Within hybrid DFT (HSE06), Mg4Au2Sn (R-3m) is found to have a calculated Eg of 0.0 eV.
PdZnF₆(112̄0) surface (R3̄) (12.5 Å film) was studied in WC, where its calculated Eg equals 0.6 eV.
Ag16SiGe (C2/m) was studied in hybrid DFT (HSE06), where its calculated Eg equals 0.0 eV.
Within DFT-PBEsol, Sc₄Co₃Ge (P4/mmm) is found to have a calculated Eg of 0.0 eV.
Within DFT (LDA), the (10-10) surface of Nb2Co3Sn (P63/mmc) (4.3 Å film) is found to have a calculated Eg of 0.0 eV.
Ta₄Mo₃(0001) surface (R3̄m) (19.6 Å film) was studied in DFT-PBEsol, where its calculated Eg equals 0.0 eV.
BaCu₂Sb₂(100) surface (P4/nmm) (4.6 Å film) was studied in HISS, where its calculated Eg equals 0.0 eV.
L12 YbIn₃(111) surface (5.3 Å film) was studied in hybrid DFT (HSE06), where its calculated Eg equals 0.0 eV.
Within HISS, the (110) surface of Ta8Cr (I4/mmm) (20.6 Å film) is found to have a calculated Eg of 0.0 eV.
A 2D sheet of NbFe₂Te₃ (P2₁/m) (1 layer) was studied in DFT (LDA), where its calculated Eg equals 0.0 eV.
Within hybrid DFT (HSE06), BaNiSnGe₂ (I4mm) is found to have a calculated Eg of 0.0 eV.
A 2D sheet of orthorhombic silicon diarsenide (Pbam) (2 layers) was studied in GW (G0W0 from r2SCAN), where its calculated Eg equals 2.1 eV.
Mn₃Fe₄Co₂Ni(110) surface (Pmmm) (4.0 Å film) was studied in PBEsol+DMFT, where its calculated Eg equals 0.0 eV.
Within TASK, the (101) surface of Mg3PtAu2 (P4/mmm) (9.1 Å film) is found to have a calculated Eg of 0.0 eV.
Within DFT (r2SCAN), the (11-20) surface of Ag6InAl (R-3) (7.6 Å film) is found to have a calculated Eg of 0.0 eV.
A 2D sheet of HfZrNbS₆ (P312) (2 layers) was studied in HSEsol, where its calculated Eg equals 0.0 eV.